formula  symmetry  theory  me* [m_e]
Nb2O3Br3  C2, monoclinic  r2SCAN+rVV10  0.89